First-principles data

Q: What does AFQMC on cohesion (with the RPA's size correction) give for PbFCl-type calcium hydride chloride (P4/nmm, no. 129)?
A: The cohesive energy by AFQMC is 3.58 eV per atom and the share of the cohesive energy that comes from correlation is 24 %.

Task: estimate the r2SCAN result for N2Nb3 (P63/mmc, no. 194) (ISPIN = 1).
Answer: volume 12.4 Å³ per atom

Q: What does r2SCAN give for NNbV (P4/nmm, no. 129) (ISPIN = 1)?
A: The bulk modulus is 278 GPa.

Task: estimate the r2SCAN result for TaBeB (Pnma).
Answer: shear modulus 189.7 GPa and Young's modulus 450 GPa

Task: estimate the r2SCAN result for Gd5Pb3 (P63/mcm).
Answer: formation energy -0.70 eV per atom

Task: estimate the r2SCAN result for Nb3PbS6 (P63/mcm, no. 193).
Answer: density 5.12 g/cm³, energy above competing phases -52 meV/atom, cohesive energy 5.22 eV/atom and states at Fermi level 0.30 per eV per atom

Q: What does r2SCAN give for Ta7Ni16Be6 (Fm-3m)?
A: The net magnetic moment is 0.00 μB per atom.

Q: What does PBE give for Cs3S4Se2U3 (C2/m, no. 12)?
A: The largest atomic moment is 2.39 μB, the magnetisation is 0.00 T, the size of the spin polarisation at Fermi level is 0.0 % and the lead of parallel spins over the best other order is -1 meV per magnetic atom.